Simulation summary

- CdSr2O2I2 in C2/m, No. 12, keeping the Sr2ZnO2I2 lattice: hybrid DFT (HSE06) calculated smallest direct gap 4.621 eV
- alpha-magnesium pyrovanadate, uniaxial ε_[010] = -3%, ε⊥ = 0: N12 energy relative to the unstrained cell 6.570 meV/atom, uniaxial stress, positive in tension -5.590 GPa
- PtMn3 in Pm-3m, No. 221: PBEsol+DMFT (remark: not the ground state) largest lasting moment of a d shell in the paramagnet 1.479 μB, largest instantaneous moment of a d shell 2.503 μB, mass enhancement of the quasiparticles 3.226
- TiUCsTe5 in Pmma, No. 51, +2.4% biaxial strain parallel to (001): DFT (r2SCAN) calculated band gap 0.00 eV